Computed values

ordered Zr₀.₅Ti₀.₅O₂ (Cmmm), -2% isotropic strain within the (001) plane by DFT (PBEsol) (remark: doubtful) => mean electron mass 0.95 electron masses
Pt1 S8 Zr3 (R3̄m), -1% isotropic strain within the (112̄0) plane by r2SCAN meta-GGA (remark: doubtful) => mean electron mass 0.44 electron masses
ordered NaBr₀.₇₅Cl₀.₂₅ (Pm3̄m), at 2 GPa by DFT-LDA => mean electron mass 0.31 electron masses
N2 O3 Rb2 S1 Se2 (Pm) by DFT (PBE) (remark: doubtful) => mean electron mass 1.24 electron masses